{"compound": "Ru(0001)-p(2×2)-O (θ = 1/4, hcp sites)", "system": "adsorbed product of the step N2H4 → NHNH2* + H* (N2H4 dissociates at a bond to H), coverage 0.99 per nm²", "method": "r²SCAN on r²SCAN+rVV10 geometries", "remark": "the product may have lower forms", "post-adsorption work function φ [eV]": 4.19}
{"compound": "clean (110) surface of RuAl", "system": "intact adsorbed SiH3, coverage 1.00 per nm²", "method": "r²SCAN on r²SCAN+rVV10 geometries", "remark": "partly dissociated, with a bond stretched by over 18%; at best metastable, as a reacted form is lower", "post-adsorption work function φ [eV]": 4.88}
{"compound": "O-terminated TiN(111) (1 ML of O on the sites of the next N layer, with H on one third of the O atoms)", "system": "reacted SiMe2(NMe2)2 (turned into C6H19N2Si (with H from the slab, with no bond to the surface)), coverage 1.08 per nm²", "method": "r²SCAN on r²SCAN+rVV10 geometries", "remark": "an idealized termination; other products may be lower", "post-adsorption work function φ [eV]": 1.85}
{"compound": "adsorbate-free Mo(110)", "system": "intact adsorbed hexafluoroacetylacetone (enol), coverage 0.89 per nm²", "method": "r²SCAN on r²SCAN+rVV10 geometries", "post-adsorption work function φ [eV]": 4.58}
{"compound": "adsorbate-free Ir(111)", "system": "adsorbed product of the step W(CO)5* → W(CO)4* + CO* (earlier: W(CO)6 dissociates at its bond to CO), coverage 0.98 per nm²", "method": "r²SCAN on r²SCAN+rVV10 geometries", "remark": "the product may have lower forms", "post-adsorption work function φ [eV]": 5.83}
{"compound": "clean CoSi₂(111) with the surface stacking sequence Si/Co/Si", "system": "intact adsorbed SiH(NMe2)3, coverage 0.91 per nm²", "method": "r²SCAN on r²SCAN+rVV10 geometries", "remark": "at best metastable, as a reacted form is lower", "post-adsorption work function φ [eV]": 2.83}
{"compound": "bare Cu(111)", "system": "intact adsorbed AlMe2Cl, coverage 1.14 per nm²", "method": "r²SCAN on r²SCAN+rVV10 geometries", "post-adsorption work function φ [eV]": 4.83}